Computed values

Compound; Case; Functional; Remark; Stable charge across the gap of monolayer MoS2 [e]
O vacancy near the interface between amorphous SiO2 and monolayer MoS2, SiO2 on top; layer: amorphous SiO2, distance from interface 2: 3.2 Å, bonded atoms: 2 Si; TASK; "one site in one model; shallow levels aren't counted"; 0.00
H at an interstitial site near the interface between the MoS2 monolayer and its amorphous Al2O3 overlayer; 1.0 Å deep in the amorphous Al2O3 measured from interface #1, number of bonds: 1 to O for charge +1 e, 1 to S for charge -1 e; TASK; "one site in one model; shallow levels aren't counted"; 1